Computed values

formula & case & theory & remark & result \\
\hline
gas-phase dissociative ionization e⁻ + SiCl4(NHMe2) → SiCl4 + HNMe2⁺ + 2 e⁻ & - & B2GP-PLYP-D3(BJ)//ωB97X-D3(BJ) & not checked against measurements & thermodynamic threshold energy at 0 K 8.35 eV \\
neutral Te atom interacting with a neutral Hg atom in vacuum & lowest-lying state found, measured from the free-atom dissociation limit & scalar-relativistic CCSD(T) & not checked against measurements & interatomic potential energy U(r) at r = 2.6 Å -0.034 eV \\